First-principles data

According to r2SCAN+rVV10, CrGeOS (space group R3m) has a theoretical monolayer bandgap E_g of 0.00 eV.
At the r2SCAN+rVV10 level, the (0001) facet of TlNdTe2 (space group R-3m) (outermost layer half a layer of Tl, subsurface Te) shows a surface energy γ of 0.32 J/m².
At the r²SCAN level, the (10-10) surface of Y3Mg3PtZn2 (space group P-62m) (ending in Y over Zn) shows a surface energy γ of 1.21 J/m².
According to r2SCAN+rVV10 with HSE06 band edges, the point defect F_S in InAsS4 (space group I-4) has a (0/+1) charge transition level above the VBM of 1.34 eV, a (0/+1) charge transition level below the CBM of 1.59 eV, a (−1/0) charge transition level above the VBM of 1.48 eV and a (−1/0) charge transition level below the CBM of 1.46 eV.
According to r²SCAN, the (100) facet of GaAl3As4 (space group P-43m) (outermost layer Ga (out of GaAl), subsurface 2 As and, on the other side, outermost layer Al (out of GaAl), subsurface 2 As) has an average surface formation energy of 1.08 J/m², an energy separation of unfilled surface states below the conduction-band bottom of 0.35 eV and an azimuthally averaged mean surface stress (tensile > 0) of -0.1 N/m.
According to r²SCAN, F interstitial migration in diamond-cubic Si (charge state -1) (remark: not checked against measurements) has a migration energy for three-dimensional diffusion of 0.61 eV.
According to r2SCAN+rVV10 with HSE06 band edges, Eu on Zn's site in ZnSnSb2 (space group I-42d) (in the growth that favours it most) has an E_form at the VBM (q = +1) of 2.07 eV, an E_form at the VBM (q = 0) of 1.95 eV, an E_form at the VBM (q = -1) of 2.87 eV and an E_form at the VBM (q = -2) of 3.57 eV.
At the HSE06 level, the (11-1) facet of C12H8Hg2I4N6 (space group P-1) (outermost layer I (out of HgNI), subsurface Hg (out of HgNI), I, H (out of CH3), CH2 (out of CH3) and 2 C, from the bulk band edges) shows an EA of 4.43 eV.